Computed values

Formula; Space group; Method; Cell volume per atom [Å³ per atom]
ordered Cd0.5Zn0.5Se; Pmc2_1; DFT (PBEsol); 25